First-principles data

When TiSiC2 (P3m1) (P3m1 order with 38% unlike pairs) is calculated with rev-vdW-DF2 (remark: doubtful: it includes the strain energy of another functional's geometry), the E_rel (reference: P3m1 ordering, 25% unlike pairs) is 27.25 meV atom⁻¹. We ran DFT (r2SCAN) on GaAlN2 (P3m1, trigonal) (50% unlike-species pairs, P3m1 ordering) (remark: doubtful: it includes the strain energy of another functional's geometry) and found that its E_rel (reference: P3m1 ordering, 25% unlike pairs) is -0.303 meV atom⁻¹. When HfSSe (P3m1, trigonal) (50% unlike-species pairs, P3m1 ordering) is calculated with PBE+D3(BJ), the E_rel (reference: P3m1 ordering, 25% unlike pairs) is -2.604 meV atom⁻¹. When MgZnSe2 (P3m1, trigonal) (38% unlike-species pairs, P3m1 ordering) is calculated with MACE-MPA-0+D3(BJ) (machine-learned potential), the E_rel (reference: P3m1 ordering, 25% unlike pairs) is 2.109 meV atom⁻¹. We ran PET-MAD-S 1.6 (machine-learned potential) on Cd2STe (P3m1, trigonal) (38% unlike-species pairs, P3m1 ordering) and found that its E_rel (reference: P3m1 ordering, 25% unlike pairs) is 1.111 meV atom⁻¹. We ran PET-OMAD-S+D3(BJ) (machine-learned potential) on Ga4TeSe2S (P3m1, trigonal) (0% unlike-species pairs, P3m1 ordering) and found that its E_rel (reference: P3m1 ordering, 25% unlike pairs) is -0.009 meV atom⁻¹. When TaSiC2 (P3m1, trigonal) (38% unlike-species pairs, P3m1 ordering) is calculated with DFT-PBEsol (remark: doubtful: it includes the strain energy of another functional's geometry), the E_rel (reference: P3m1 ordering, 25% unlike pairs) is 50.68 meV atom⁻¹. We ran DFT (LDA) on In4Te2SeS (P3m1, trigonal) (12% unlike-species pairs, P3m1 ordering) (remark: doubtful: it includes the strain energy of another functional's geometry) and found that its E_rel (reference: P3m1 ordering, 25% unlike pairs) is -0.392 meV atom⁻¹. We ran DFT-PBEsol on InGaN2 (P3m1, trigonal) (50% unlike-species pairs, P3m1 ordering) and found that its E_rel (reference: P3m1 ordering, 25% unlike pairs) is -0.451 meV atom⁻¹. When Ga3Al5As8 (P3m1, trigonal) (12% unlike-species pairs, P3m1 ordering) is calculated with PW91 (remark: doubtful: it includes the strain energy of another functional's geometry), the E_rel (reference: P3m1 ordering, 25% unlike pairs) is -0.411 meV atom⁻¹. When Janus PtSSe (P3m1) (P3m1 order with 50% unlike pairs) is calculated with PBE+D3(BJ), the E_rel (reference: P3m1 ordering, 25% unlike pairs) is -7.493 meV atom⁻¹. When InAlN2 (P3m1, trigonal) (38% unlike-species pairs, P3m1 ordering) is calculated with DFT (r2SCAN) (remark: doubtful: it includes the strain energy of another functional's geometry), the E_rel (reference: P3m1 ordering, 25% unlike pairs) is -0.882 meV atom⁻¹.